Calculated properties

Calculations on PbGe2Si2 (space group R3m, #160) with DFT-LDA yield an electronic DOS in a window of about ±0.2 eV centered on the Fermi energy of 0.086 states/eV per atom. With HSE06 hybrid DFT, we obtain for Ti3In (space group P4/mmm, #123) an electronic DOS in a window of about ±0.2 eV centered on the Fermi energy of 0.688 states/eV per atom and a mean magnitude of the group velocity on the Fermi surface of 3.919 10⁵ m/s. With TM, we obtain for MnIrCo4 (space group F-43m) an electronic DOS in a window of about ±0.2 eV centered on the Fermi energy of 0.809 states/eV per atom, a spin polarization near E_F of -65.61 % and a largest local magnetic moment (spin contribution) of 3.490 μ_B. Calculations on WMo8 (space group I4/mmm, #139) with r2SCAN+SOC yield an electronic DOS in a window of about ±0.2 eV centered on the Fermi energy of 0.539 states/eV per atom. Calculations on VRh7 (space group Fm-3m, #225) with WC yield an electronic DOS in a window of about ±0.2 eV centered on the Fermi energy of 0.975 states/eV per atom. Calculations on WRu3 (space group Pm-3m, #221) with HSE03 yield an electronic DOS in a window of about ±0.2 eV centered on the Fermi energy of 0.747 states/eV per atom and a mean magnitude of the group velocity on the Fermi surface of 5.632 10⁵ m/s. With PBEsol+SOC, we obtain for MnPd2PtO6 (space group Cmmm) an electronic DOS in a window of about ±0.2 eV centered on the Fermi energy of 0.405 states/eV per atom, a largest local magnetic moment (spin contribution) of 4.061 μ_B and a maximum absolute m_orb over all atomic sites of 0.015 μ_B. With DFT-LDA, we obtain for Ti4CN3 (space group Cmmm, #65) an electronic DOS in a window of about ±0.2 eV centered on the Fermi energy of 0.353 states/eV per atom.